## GaCu2Sc (space group P6_3/mmc, hexagonal)
DFT-r2SCAN results
electrons per atom (filled shells, Ga 4p): 2.9
band centre from the Fermi level (filled shells, Ga 4p): -2.97 eV

## Al5PdNiSr (space group Imm2, orthorhombic)
DFT-r2SCAN results
elastic constant (C44): 47.9 GPa
elastic constant (C55): 53.0 GPa
elastic constant (C66): 72.4 GPa

## Al8SiO14 (space group Pmc2_1, orthorhombic)
DFT-r2SCAN results
electrons per atom (filled shells, Al 3p): 0.7
band centre from the valence band top (filled shells, Al 3p): -4.11 eV
electrons per atom (filled shells, Si 3p): 0.9
band centre from the valence band top (filled shells, Si 3p): -6.62 eV
electrons per atom (filled shells, O 2p): 5.2
band centre from the valence band top (filled shells, O 2p): -3.30 eV

## Ru2SbAs3 (space group Pm, monoclinic)
DFT-r2SCAN results
energy of formation: -0.4 eV per atom

## TaPtGa (space group P63/mmc)
DFT-r2SCAN results
plasma frequency: 5.42 eV
rms Fermi velocity: 5.37 ×10⁵ m/s
resistivity times mean free path: 9.43 ×10⁻¹⁶ Ω m²
lowest plasma frequency: 3.96 eV
highest plasma frequency: 7.52 eV
resistivity times mean free path along best axis: 4.83 ×10⁻¹⁶ Ω m²

## OsCuLaSrO6 (space group P1, triclinic)
DFT-HSE06 results
computed least direct gap: 2.47 eV

## SrAuZn2Al (space group I4mm)
DFT-r2SCAN results
volume: 21 Å³ per atom

## Rh5Mn2SiB2 (space group P4/mbm, tetragonal)
DFT-r2SCAN results
volume: 12 Å³ per atom

## NiRh4Cu (space group P4/mmm)
DFT-r2SCAN results
mean spins with what they induce (Ni): 0.88 μB

## BiCsSe2 (space group R-3m, rhombohedral)
r2SCAN + SOC results
valence spin splitting: 0.00 meV
valence spin splitting coefficient α: 0.00 eV Å
conduction spin splitting: 0.00 meV
conduction spin splitting coefficient α: 0.00 eV Å

## NaGe6As6 (space group C2/m, monoclinic)
DFT-r2SCAN results
energy of formation: -0.1 eV per atom

## V7Ti5 (space group P-3m1, trigonal)
DFT-r2SCAN results
plasma frequency: 1.52 eV
rms Fermi velocity: 1.05 ×10⁵ m/s
resistivity times mean free path: 24.9 ×10⁻¹⁶ Ω m²
lowest plasma frequency: 1.19 eV
highest plasma frequency: 1.66 eV
resistivity times mean free path along best axis: 21.6 ×10⁻¹⁶ Ω m²

## Ga8RhMg2 (space group P4/mmm, tetragonal)
DFT-r2SCAN results
resistivity times mean free path along worst axis: 13.0 ×10⁻¹⁶ Ω m²

## Al11MnLaO19 (space group P6_3mc, hexagonal)
r2SCAN+U results
energy of formation: -3.4 eV per atom

## Tl2PbHgCl4 (space group C2/m)
r2SCAN+rVV10 results
electrons per atom (filled shells, Tl 6s): 1.9
band centre from the valence band top (filled shells, Tl 6s): -4.02 eV
electrons per atom (filled shells, Tl 6p): 0.9
electrons per atom (filled shells, Pb 6s): 2.0
band centre from the valence band top (filled shells, Pb 6s): -6.85 eV
electrons per atom (filled shells, Pb 6p): 1.2

## Pd2NiCr (space group P4/mmm, tetragonal)
DFT-r2SCAN results
nearest neighbours (Cr–Pd): 2.66 Å
nearest neighbours (Ni–Pd): 2.66 Å